Relaxed structures from a DFT study of interstitial F at the perfect 60° dislocation in Si (Fd-3m)

They can include metastable forms and reference structures, such as a clean host or a free molecule. Learned potentials proposed many of the starting structures, and made any amorphous part.

The defect in the dipole's cell (FSi576, net moment 1 μB), relaxed in r2SCAN:
577
Lattice="18.2425 -18.9558 -1.0481 21.6862 18.9558 0.6063 0 0 15.3992" pbc="T T T"
Si 23.807 -0.397 -0.183
Si 25.944 0.455 -0.192
Si 17.613 -2.761 -0.063
Si 19.84 -16.198 0.008
Si 22.118 -15.398 0.021
Si 20.037 -6.722 0.049
Si 22.246 -5.926 0.046
Si 15.466 -3.599 0.006
Si 22.074 -3.562 -0.037
Si 24.274 -2.736 -0.021
Si 15.534 -15.411 0.065
Si 15.657 -13.067 0.134
Si 22.277 -13.033 0.07
Si 24.546 -12.274 0.11
Si 17.859 -12.241 0.087
Si 17.892 -9.886 0.105
Si 24.579 -9.884 0.107
Si 20.1 -9.083 0.08
Si 13.493 -6.836 0.144
Si 26.788 -6.68 0.117
Si 15.633 -5.951 0.086
Si 28.626 -3.464 0.11
Si 11.291 -3.181 0.142
Si 13.539 -9.154 0.174
Si 26.832 -9.097 0.165
Si 29.05 -5.833 0.178
F 30.235 -2.616 0.225
Si 11.339 -9.885 0.342
Si 10.886 -0.932 0.329
Si 32.079 -2.519 0.367
Si 9.121 -6.142 0.481
Si 38.817 -0.426 0.512
Si 32.381 -0.192 0.451
Si 34.632 0.463 0.515
Si 6.906 -6.783 0.604
Si 9.135 -3.856 0.587
Si 35.006 2.783 0.731
Si 4.983 -2.741 0.755
Si 30.799 3.839 0.897
Si 33.029 6.764 0.879
Si 5.432 -0.406 0.967
Si 7.705 0.314 1.036
Si 1.157 0.418 0.972
Si 30.812 6.126 1.002
Si 8.401 2.622 1.132
Si 28.594 9.866 1.141
Si 29.064 0.896 1.15
Si 28.647 3.147 1.341
Si 10.839 3.29 1.341
Si 10.84 5.744 1.295
Si 26.44 6.814 1.336
Si 13.086 9.059 1.313
Si 26.396 9.134 1.307
Si 24.296 13.07 1.348
Si 17.675 5.91 1.433
Si 24.295 5.938 1.396
Si 13.091 6.633 1.359
Si 19.886 6.707 1.432
Si 19.835 9.07 1.401
Si 15.343 9.852 1.374
Si 22.045 9.877 1.377
Si 15.4 12.244 1.373
Si 22.092 12.236 1.395
Si 17.671 13.012 1.413
Si 24.452 15.422 1.417
Si 15.618 2.725 1.495
Si 22.306 2.75 1.543
Si 17.826 3.545 1.515
Si 24.456 3.586 1.478
Si 17.863 15.376 1.465
Si 20.135 16.189 1.476
Si 13.968 -0.458 1.674
Si 20.527 -0.411 1.727
Si 16.106 0.388 1.662
Si 22.704 0.408 1.736
Si 27.173 -0.277 1.751
Si 18.781 -15.394 1.948
Si 18.738 -3.569 1.88
Si 14.366 -2.809 1.925
Si 20.919 -2.759 1.87
Si 16.551 -16.234 1.973
Si 18.94 -13.036 2.003
Si 21.175 -12.235 1.997
Si 21.214 -9.87 2.006
Si 16.794 -9.098 2.037
Si 23.45 -9.085 2.023
Si 16.729 -6.745 2.012
Si 23.397 -6.708 1.986
Si 18.912 -5.928 1.967
Si 25.628 -5.895 2.029
Si 12.355 -3.909 2.046
Si 25.449 -3.515 1.96
Si 14.586 -12.263 2.069
Si 14.611 -9.927 2.096
Si 27.969 -9.923 2.111
Si 30.222 -6.62 2.145
Si 12.429 -6.192 2.122
Si 27.658 -2.61 2.059
Si 32.524 -5.897 2.242
Si 10.235 -9.165 2.305
Si 31.198 0.712 2.272
Si 10.224 -6.865 2.366
Si 32.744 -3.521 2.363
Si 35.066 -2.756 2.367
Si 35.549 -0.421 2.45
Si 8.117 -2.949 2.547
Si 37.809 0.386 2.463
Si 5.858 -5.96 2.552
Si 5.929 -3.633 2.648
Si 33.977 3.616 2.676
Si 10.839 -0.899 2.774
Si 31.768 2.942 2.762
Si 34.064 5.946 2.777
Si 2.197 -0.395 2.899
Si 4.479 0.412 2.937
Si 8.562 -0.666 2.957
Si 4.962 2.747 2.994
Si 29.718 6.826 2.977
Si 29.696 9.13 3.037
Si 7.303 3.469 3.06
Si 7.421 5.859 3.093
Si 27.553 6.044 3.242
Si 9.708 6.599 3.196
Si 11.959 9.899 3.218
Si 25.307 9.935 3.226
Si 12.145 2.624 3.321
Si 14.283 5.876 3.305
Si 16.518 6.687 3.345
Si 23.189 6.728 3.32
Si 16.481 9.066 3.31
Si 23.134 9.082 3.295
Si 18.719 9.854 3.326
Si 18.774 12.221 3.338
Si 25.338 12.263 3.259
Si 21.011 13.027 3.332
Si 25.558 2.8 3.419
Si 14.391 3.493 3.383
Si 21.172 3.558 3.448
Si 27.65 3.717 3.371
Si 21.005 5.916 3.364
Si 21.196 15.386 3.393
Si 23.432 16.225 3.373
Si 12.682 0.305 3.501
Si 18.989 2.749 3.462
Si 17.213 -0.423 3.63
Si 19.376 0.402 3.624
Si 23.916 -0.386 3.683
Si 26.086 0.491 3.688
Si 22.073 -3.557 3.822
Si 17.622 -2.766 3.796
Si 19.843 -16.193 3.863
Si 15.49 -15.431 3.904
Si 22.118 -15.387 3.872
Si 22.28 -13.024 3.92
Si 17.85 -12.25 3.936
Si 20.098 -9.084 3.93
Si 20.038 -6.721 3.897
Si 15.633 -5.957 3.942
Si 22.248 -5.922 3.899
Si 15.477 -3.602 3.852
Si 11.213 -3 3.855
Si 24.276 -2.736 3.859
Si 15.642 -13.077 3.974
Si 24.549 -12.263 3.959
Si 17.888 -9.891 3.955
Si 24.59 -9.873 3.956
Si 26.844 -9.077 4.016
Si 13.506 -6.874 4.049
Si 26.827 -6.654 3.972
Si 29.076 -5.769 4.036
Si 29.074 -3.324 3.976
Si 13.543 -9.185 4.054
Si 11.337 -9.906 4.198
Si 31.512 -2.624 4.193
Si 32.092 -0.296 4.211
Si 9.13 -6.097 4.319
Si 34.435 0.413 4.33
Si 6.916 -6.756 4.445
Si 9.128 -3.798 4.411
Si 38.833 -0.433 4.375
Si 5.008 -2.743 4.622
Si 34.948 2.737 4.565
Si 33.021 6.742 4.739
Si 1.148 0.426 4.821
Si 30.812 3.783 4.772
Si 5.534 -0.418 4.859
Si 30.806 6.082 4.863
Si 7.877 0.292 4.974
Si 8.434 2.628 4.993
Si 28.598 9.891 4.985
Si 10.846 5.748 5.15
Si 26.427 6.854 5.132
Si 26.393 9.166 5.128
Si 10.854 3.298 5.199
Si 24.297 5.943 5.24
Si 13.094 6.635 5.209
Si 13.085 9.06 5.166
Si 15.341 9.852 5.226
Si 22.046 9.877 5.228
Si 15.392 12.242 5.229
Si 22.093 12.237 5.249
Si 24.302 13.065 5.211
Si 15.607 2.725 5.342
Si 28.725 2.981 5.325
Si 24.447 3.589 5.332
Si 17.671 5.907 5.285
Si 19.884 6.705 5.285
Si 19.834 9.069 5.253
Si 17.665 13.01 5.264
Si 17.872 15.371 5.337
Si 24.468 15.421 5.284
Si 20.138 16.186 5.333
Si 22.299 2.756 5.386
Si 17.822 3.54 5.366
Si 13.835 -0.503 5.496
Si 16.001 0.377 5.497
Si 20.543 -0.412 5.558
Si 22.707 0.413 5.552
Si 18.742 -3.572 5.736
Si 20.92 -2.759 5.725
Si 27.249 -0.315 5.68
Si 16.529 -16.235 5.813
Si 18.767 -15.398 5.795
Si 21.172 -12.236 5.848
Si 23.407 -6.704 5.836
Si 18.919 -5.929 5.819
Si 12.281 -3.74 5.808
Si 25.531 -3.508 5.794
Si 14.366 -2.811 5.762
Si 18.935 -13.039 5.852
Si 14.601 -12.279 5.924
Si 21.216 -9.87 5.856
Si 16.799 -9.097 5.888
Si 23.453 -9.082 5.873
Si 16.737 -6.743 5.863
Si 12.38 -6.065 5.938
Si 25.641 -5.889 5.876
Si 27.781 -2.635 5.855
Si 14.628 -9.953 5.956
Si 27.972 -9.917 5.96
Si 30.226 -6.616 5.986
Si 10.238 -9.146 6.146
Si 32.512 -5.874 6.089
Si 32.643 -3.485 6.126
Si 10.214 -6.843 6.206
Si 34.991 -2.756 6.19
Si 31.382 0.653 6.226
Si 35.485 -0.424 6.25
Si 37.768 0.385 6.287
Si 5.876 -5.956 6.408
Si 8.18 -2.949 6.42
Si 29.102 0.879 6.404
Si 5.976 -3.625 6.512
Si 34.015 3.619 6.537
Si 31.826 2.935 6.635
Si 34.08 5.946 6.631
Si 2.178 -0.391 6.731
Si 4.44 0.425 6.747
Si 4.962 2.753 6.837
Si 29.71 6.847 6.816
Si 8.766 -0.725 6.914
Si 7.304 3.485 6.9
Si 7.422 5.87 6.938
Si 29.699 9.148 6.877
Si 9.708 6.607 7.045
Si 27.579 3.89 7.135
Si 27.505 6.172 7.059
Si 23.14 9.083 7.146
Si 11.958 9.906 7.069
Si 25.325 9.91 7.087
Si 25.357 12.248 7.115
Si 12.148 2.593 7.18
Si 14.388 3.483 7.237
Si 14.279 5.868 7.157
Si 21.013 5.915 7.214
Si 16.513 6.684 7.196
Si 23.198 6.73 7.17
Si 16.477 9.063 7.161
Si 18.714 9.852 7.177
Si 18.766 12.219 7.188
Si 21.004 13.024 7.182
Si 21.189 15.382 7.247
Si 23.418 16.229 7.218
Si 18.991 2.748 7.311
Si 25.564 2.796 7.255
Si 21.176 3.556 7.301
Si 17.211 -0.418 7.444
Si 12.746 0.279 7.425
Si 23.819 -0.399 7.517
Si 19.387 0.401 7.452
Si 25.96 0.445 7.507
Si 17.607 -2.761 7.637
Si 19.839 -16.198 7.708
Si 22.119 -15.395 7.721
Si 20.04 -6.722 7.749
Si 22.251 -5.923 7.747
Si 15.461 -3.599 7.705
Si 22.095 -3.559 7.663
Si 24.305 -2.736 7.682
Si 15.501 -15.435 7.765
Si 15.646 -13.084 7.834
Si 22.281 -13.029 7.77
Si 24.551 -12.266 7.81
Si 17.85 -12.25 7.787
Si 17.889 -9.891 7.805
Si 24.593 -9.873 7.807
Si 20.099 -9.084 7.78
Si 13.492 -6.836 7.844
Si 26.838 -6.648 7.819
Si 15.632 -5.951 7.785
Si 29.096 -3.305 7.837
Si 11.29 -3.181 7.841
Si 13.538 -9.153 7.874
Si 26.847 -9.073 7.865
Si 29.089 -5.757 7.884
Si 11.339 -9.884 8.042
Si 10.887 -0.932 8.03
Si 31.54 -2.632 8.052
Si 32.247 -0.327 8.145
Si 9.121 -6.142 8.181
Si 38.811 -0.428 8.211
Si 34.523 0.395 8.215
Si 6.907 -6.783 8.303
Si 9.135 -3.856 8.287
Si 34.968 2.729 8.428
Si 4.988 -2.742 8.454
Si 30.803 3.839 8.595
Si 33.03 6.766 8.579
Si 5.436 -0.407 8.667
Si 7.708 0.314 8.735
Si 1.153 0.419 8.672
Si 30.814 6.126 8.701
Si 8.403 2.622 8.832
Si 28.595 9.866 8.841
Si 29.054 0.911 8.851
Si 28.647 3.16 9.038
Si 10.84 3.291 9.04
Si 10.841 5.744 8.995
Si 26.44 6.814 9.038
Si 13.084 9.059 9.013
Si 26.396 9.134 9.008
Si 24.297 13.068 9.048
Si 17.674 5.91 9.132
Si 24.296 5.936 9.095
Si 13.091 6.633 9.058
Si 19.886 6.707 9.131
Si 19.835 9.069 9.1
Si 15.338 9.859 9.073
Si 22.045 9.875 9.076
Si 22.092 12.234 9.094
Si 15.387 12.253 9.071
Si 17.658 13.017 9.112
Si 24.458 15.42 9.117
Si 15.617 2.726 9.194
Si 22.307 2.75 9.241
Si 17.825 3.546 9.214
Si 24.458 3.584 9.174
Si 17.832 15.383 9.163
Si 20.114 16.189 9.175
Si 13.968 -0.458 9.373
Si 20.529 -0.411 9.423
Si 16.106 0.388 9.361
Si 22.706 0.408 9.43
Si 27.187 -0.289 9.455
Si 18.775 -15.395 9.644
Si 18.736 -3.569 9.573
Si 25.533 -3.498 9.638
Si 14.364 -2.808 9.626
Si 20.916 -2.76 9.557
Si 16.543 -16.24 9.668
Si 18.939 -13.037 9.701
Si 21.175 -12.233 9.695
Si 21.219 -9.867 9.704
Si 16.793 -9.099 9.735
Si 23.455 -9.078 9.72
Si 16.728 -6.746 9.71
Si 23.411 -6.7 9.682
Si 18.91 -5.929 9.664
Si 25.645 -5.882 9.717
Si 12.354 -3.91 9.746
Si 27.778 -2.604 9.696
Si 14.583 -12.266 9.766
Si 14.61 -9.929 9.794
Si 27.972 -9.922 9.808
Si 30.226 -6.623 9.83
Si 12.428 -6.192 9.822
Si 32.513 -5.884 9.945
Si 10.234 -9.165 10.005
Si 32.641 -3.499 9.986
Si 34.99 -2.762 10.048
Si 31.182 0.71 9.964
Si 10.223 -6.864 10.066
Si 35.524 -0.436 10.133
Si 8.118 -2.949 10.248
Si 37.788 0.381 10.152
Si 5.859 -5.961 10.252
Si 5.932 -3.633 10.348
Si 33.971 3.61 10.369
Si 10.84 -0.9 10.475
Si 31.765 2.934 10.46
Si 34.063 5.941 10.474
Si 2.2 -0.395 10.593
Si 4.481 0.413 10.634
Si 8.563 -0.666 10.656
Si 4.963 2.747 10.692
Si 29.718 6.824 10.676
Si 29.695 9.128 10.737
Si 7.304 3.469 10.758
Si 7.423 5.859 10.791
Si 27.553 6.043 10.944
Si 9.708 6.6 10.896
Si 11.958 9.9 10.918
Si 25.307 9.935 10.927
Si 12.146 2.624 11.021
Si 14.283 5.876 11.004
Si 16.517 6.688 11.044
Si 23.189 6.727 11.018
Si 16.479 9.067 11.006
Si 23.135 9.081 10.994
Si 18.717 9.855 11.024
Si 18.77 12.222 11.032
Si 25.339 12.262 10.959
Si 21.009 13.027 11.029
Si 25.558 2.8 11.117
Si 14.391 3.493 11.083
Si 21.172 3.558 11.146
Si 27.652 3.715 11.072
Si 21.005 5.916 11.062
Si 21.198 15.385 11.08
Si 23.434 16.225 11.066
Si 12.683 0.305 11.201
Si 18.988 2.748 11.16
Si 17.213 -0.423 11.328
Si 19.376 0.402 11.32
Si 23.913 -0.386 11.378
Si 26.083 0.491 11.378
Si 15.476 -3.603 11.55
Si 22.071 -3.558 11.5
Si 17.621 -2.767 11.491
Si 24.273 -2.739 11.507
Si 19.844 -16.193 11.556
Si 15.488 -15.432 11.599
Si 22.118 -15.387 11.568
Si 22.28 -13.024 11.617
Si 17.849 -12.251 11.634
Si 20.097 -9.085 11.627
Si 20.036 -6.722 11.593
Si 15.632 -5.958 11.64
Si 22.246 -5.924 11.589
Si 11.213 -3 11.556
Si 15.64 -13.078 11.671
Si 24.549 -12.263 11.656
Si 17.887 -9.892 11.652
Si 24.59 -9.873 11.653
Si 26.844 -9.077 11.712
Si 13.505 -6.876 11.748
Si 26.828 -6.655 11.663
Si 29.078 -5.768 11.722
Si 29.072 -3.323 11.681
Si 13.542 -9.186 11.752
Si 11.335 -9.908 11.896
Si 31.511 -2.624 11.893
Si 32.089 -0.296 11.903
Si 9.13 -6.097 12.019
Si 34.434 0.411 12.021
Si 6.916 -6.756 12.145
Si 9.128 -3.798 12.112
Si 38.835 -0.434 12.056
Si 5.008 -2.743 12.32
Si 34.945 2.736 12.26
Si 33.019 6.739 12.435
Si 1.149 0.425 12.512
Si 30.809 3.777 12.469
Si 5.534 -0.418 12.557
Si 30.804 6.078 12.563
Si 7.876 0.292 12.674
Si 8.434 2.628 12.692
Si 28.598 9.89 12.685
Si 10.846 5.748 12.848
Si 26.427 6.853 12.833
Si 26.393 9.165 12.829
Si 10.854 3.298 12.899
Si 24.296 5.944 12.939
Si 13.095 6.634 12.91
Si 13.086 9.059 12.862
Si 15.342 9.852 12.924
Si 22.046 9.876 12.927
Si 15.393 12.242 12.918
Si 22.093 12.237 12.945
Si 24.302 13.066 12.909
Si 15.607 2.725 13.042
Si 28.726 2.967 13.027
Si 24.445 3.59 13.028
Si 17.671 5.906 12.983
Si 19.884 6.704 12.984
Si 19.834 9.069 12.951
Si 17.666 13.009 12.962
Si 17.872 15.371 12.99
Si 24.467 15.421 12.979
Si 20.138 16.185 13.014
Si 22.298 2.756 13.084
Si 17.822 3.539 13.065
Si 13.836 -0.503 13.196
Si 16.002 0.376 13.196
Si 22.703 0.413 13.247
Si 20.54 -0.412 13.255
Si 18.743 -3.572 13.43
Si 20.922 -2.76 13.412
Si 27.227 -0.306 13.381
Si 16.538 -16.229 13.507
Si 18.774 -15.398 13.49
Si 18.935 -13.039 13.55
Si 21.172 -12.239 13.545
Si 23.39 -6.715 13.53
Si 18.92 -5.93 13.515
Si 12.283 -3.741 13.509
Si 25.44 -3.53 13.462
Si 14.369 -2.812 13.462
Si 27.653 -2.651 13.477
Si 14.602 -12.279 13.622
Si 21.211 -9.874 13.554
Si 16.799 -9.097 13.586
Si 23.446 -9.091 13.569
Si 16.737 -6.743 13.561
Si 12.381 -6.066 13.638
Si 25.62 -5.906 13.56
Si 14.628 -9.953 13.654
Si 27.971 -9.917 13.657
Si 30.226 -6.615 13.668
Si 10.238 -9.148 13.845
Si 32.526 -5.888 13.793
Si 32.743 -3.505 13.757
Si 10.215 -6.844 13.905
Si 35.068 -2.749 13.875
Si 35.515 -0.409 13.934
Si 31.39 0.65 13.918
Si 37.792 0.39 13.977
Si 5.876 -5.956 14.107
Si 8.178 -2.949 14.121
Si 29.105 0.859 14.107
Si 5.974 -3.624 14.212
Si 34.016 3.621 14.233
Si 31.824 2.939 14.336
Si 34.079 5.948 14.329
Si 2.176 -0.391 14.426
Si 4.439 0.425 14.445
Si 4.961 2.753 14.534
Si 29.71 6.846 14.515
Si 8.764 -0.724 14.614
Si 7.303 3.484 14.599
Si 7.421 5.869 14.636
Si 29.699 9.147 14.576
Si 9.708 6.606 14.744
Si 27.581 3.881 14.835
Si 27.506 6.166 14.759
Si 23.14 9.084 14.845
Si 11.961 9.904 14.768
Si 25.324 9.911 14.786
Si 25.356 12.249 14.814
Si 12.148 2.593 14.88
Si 14.388 3.482 14.937
Si 14.28 5.868 14.857
Si 21.013 5.915 14.913
Si 16.514 6.682 14.895
Si 23.198 6.731 14.87
Si 16.479 9.061 14.857
Si 18.716 9.851 14.875
Si 18.771 12.218 14.883
Si 21.006 13.024 14.879
Si 21.187 15.383 14.934
Si 23.417 16.23 14.912
Si 18.992 2.748 15.011
Si 25.557 2.803 14.955
Si 21.176 3.555 15
Si 17.211 -0.419 15.144
Si 12.746 0.278 15.125
Si 19.388 0.4 15.152
